First-principles data

| Crystal | Space group | System | Theory | Remark | Result |
|---|---|---|---|---|---|
| Sc2Rh4ZnSn | R-3m, no. 166 | (10-10) face, 5.1 Å slab | DFT-HSE06 | - | density of states within about 0.2 eV of the Fermi level 0.395 states/eV per atom |
| WRh5 | P-62m | (10-10) surface, 16.3 Å film | rMS-RPBEl | - | density of states within about 0.2 eV of the Fermi level 1.197 states/eV per atom |
| CdIrAl2 | Cmcm, no. 63 | - | PET-MAD-S 1.6 (machine-learned potential) | - | elastic Debye temperature 271.3 K |
| Y3AgZn2 | P4/mmm, no. 123 | (101) face, 6.7 Å slab | r2SCAN+D3(BJ)-ATM | - | computed band gap 0.00 eV |
| Hf2Si | P-62m, no. 189 | (10-10) face, 18.8 Å slab | HSEsol | doubtful: it includes the strain energy of another functional's geometry | surface energy 2.46 J/m² |
| MgAl2Se3S | Cm | - | PET-OMat-S+D3(BJ) (machine-learned potential) | - | bulk modulus 43 GPa |
| Cu9ZnGa2 | P4/mmm | - | SG4 | - | density of states within about 0.4 eV of the Fermi level 0.290 states/eV per atom |
| Cs2PtCl2Br2 | Pmm2, no. 25 | Se(Br) defect, substitution level 1/8 | DFT-r2SCAN | doubtful | computed widest gap near the Fermi level 1.060 eV |
| In2AlN3 | Cm, no. 8 | Cu(i)^{0} defect, vs. pure elements, 36 atoms/cell | SevenNet-0 (machine-learned potential) | - | formation energy 2.87 eV |
| monoclinic LaTaO4 | P2_1/c, no. 14 | Cd(La) defect, substitution level 1/4 | HISS | - | computed widest gap near the Fermi level 3.190 eV; computed gap between filled and empty levels 2.645 eV; net spin moment of the cell 1 μB; largest spin moment on one atom 0.664 μB |
| Fe13Ge3 | Pm-3m, no. 221 | Zn(Ge) defect, substitution level 1/6 | PBEsol+DMFT | - | largest lasting moment of a d shell in the paramagnet 2.410 μB; largest instantaneous moment of a d shell 2.648 μB |
| Y2Pt4InGa3 | P-4m2 | neutral Y-on-Ga antisite (8-fold site), 30-atom cell, from the pure elements | DFT-HSE06 | doubtful: it includes the strain energy of another functional's geometry | formation energy 0.15 eV |
| ScInMnSe3 | Cmcm | - | DFT-r2SCAN | not the ground state | density of states within about 0.4 eV of the Fermi level 0.147 states/eV per atom; spin polarisation near the Fermi level -55.76 %; largest spin moment on one atom 4.162 μB |
| CuAu-type LiBi | - | Sn(Bi) defect, substitution level 1/16 | DFT-r2SCAN | - | mean distance from the doped site to its 12 nearest neighbours 3.206 Å; change in volume per atom -0.525 % |
| Sc2Zr3Ni2 | C2/m, no. 12 | (110) face, 9.3 Å slab | r2SCAN+rVV10 | doubtful: it includes the strain energy of another functional's geometry | surface energy 1.92 J/m² |
| Hf3Zr2C2N3 | C2/m, no. 12 | - | TM | - | density of states within about 0.4 eV of the Fermi level 0.225 states/eV per atom |
| In3GaAl3N7 | R3m, no. 160 | Vac(Al)^{0} defect (site 2 of 3), vs. pure elements, 42 atoms/cell | PET-OMat-S (machine-learned potential) | - | formation energy 7.75 eV |
| H2MnOCl2 | Pnma, no. 62 | - | PBEsol+U | - | largest spin moment on one atom 4.648 μB |
| Y6ZnSe5 | C2/m, no. 12 | Vac(Se)^{0} defect (site 2 of 3), cell size N_atoms = 36 | DFT-HSE06 | - | density of states within about 0.4 eV of the Fermi level 0.318 states/eV per atom |
| Sc2HfRu3 | P-3m1, no. 164 | Pd(Ru) defect (next to 1 Hf and 7 Sc), substitution level 1/18 | DFT-PBEsol | - | density of states within about 0.4 eV of the Fermi level 0.595 states/eV per atom |
| Ca2MgTeS2 | Immm, no. 71 | - | SevenNet-0 (machine-learned potential) | - | volume 24.3 Å³ per atom |
| Sb2SnTe4Se | P1, no. 1 | - | SCAN0 | - | computed band gap 1.96 eV |
| CsAuSe3 | C2/c | (100) surface, 9.1 Å film | r2SCAN+rVV10 | - | ionization potential 4.91 eV |
| GeSbTe | Pnna, no. 52 | free-standing 2D crystal, number of layers: 1 | r2SCAN+D3(BJ) | - | hole mass (harmonic mean over directions) 0.661 m_e |